{"compound": "Pb monomer on Ru(10-10)", "method": "transition-state theory on r²SCAN+rVV10 with PBEsol's prefactor", "remark": "this method missed its lab check on barriers; the slab's magnetism may be an artefact", "hop frequency per pathway in the second easiest direction at 25 °C [s⁻¹]": 5e-06, "hop frequency per pathway in the second easiest direction at 100 °C [s⁻¹]": 0.016, "hop frequency per pathway in the second easiest direction at 250 °C [s⁻¹]": 150, "hop frequency per pathway in the second easiest direction at 400 °C [s⁻¹]": 25000}
{"compound": "a single Mn adatom on Cu(110) under 3% of biaxial compression", "method": "transition-state theory on r²SCAN+rVV10", "remark": "not checked against measurements", "hop frequency per pathway in the second easiest direction at 25 °C [s⁻¹]": 2.1e-05, "hop frequency per pathway in the second easiest direction at 100 °C [s⁻¹]": 0.063, "hop frequency per pathway in the second easiest direction at 250 °C [s⁻¹]": 580, "hop frequency per pathway in the second easiest direction at 400 °C [s⁻¹]": 90000}